crystal & space group & theory & result \\
\hline
MnAu12Zn3 & P-6m2 & DFT (r2SCAN) & elastic shear modulus 20 GPa; Young's modulus E 58 GPa \\
In2AlAsSe3 & Cm & r2SCAN+rVV10 & atomic volume 27 Å³ per atom \\